First-principles data

r2SCAN+DMFT at 600 K with a fixed double counting, paramagnetic predicts that the titanium niobium iron antimonide Ti₃NbFe₆Sb₄ (#35) (double counting: fixed, bands: r2scan, kelvin: 600) has a gap in the paramagnetic DMFT spectral function of 0.0 eV, a largest long-lived local moment of the paramagnet along a single axis from dynamical mean-field theory of 0.73 μ_B and a largest single-axis instantaneous local moment from dynamical mean-field theory of 1.74 μ_B.
PBEsol+DMFT at 600 K with U = 7.2 eV and a fixed double counting, paramagnetic predicts that the iron aluminum germanide Fe₉Al₁₃Ge₂ (#12) (u: 7.2, double counting: fixed, bands: pbesol, kelvin: 600) has a gap in the paramagnetic DMFT spectral function of 0.0 eV, a correlation-induced mass enhancement calculated with DMFT of 1.30, a DMFT-calculated electronic heat capacity coefficient per f.u. of 15.2 mJ/(mol K²), a largest long-lived local moment of the paramagnet along a single axis from dynamical mean-field theory of 0.20 μ_B and a largest single-axis instantaneous local moment from dynamical mean-field theory of 1.66 μ_B.
PBEsol+DMFT at 600 K with a fixed double counting, paramagnetic predicts that the nickel gold sulfide Ni₃AuS₄ (#166) (double counting: fixed, bands: pbesol, kelvin: 600) has a gap in the paramagnetic DMFT spectral function of 0.0 eV, a correlation-induced mass enhancement calculated with DMFT of 1.52, a DMFT-calculated electronic heat capacity coefficient per f.u. of 21.8 mJ/(mol K²), a largest long-lived local moment of the paramagnet along a single axis from dynamical mean-field theory of 0.31 μ_B and a largest single-axis instantaneous local moment from dynamical mean-field theory of 1.14 μ_B.
r2SCAN+DMFT at 600 K with a fixed double counting, paramagnetic gives intermetallic Ni₃Pt₄ (#71) (double counting: fixed, bands: r2scan, kelvin: 600) a gap in the paramagnetic DMFT spectral function of 0.0 eV, a largest long-lived local moment of the paramagnet along a single axis from dynamical mean-field theory of 0.34 μ_B and a largest single-axis instantaneous local moment from dynamical mean-field theory of 1.05 μ_B.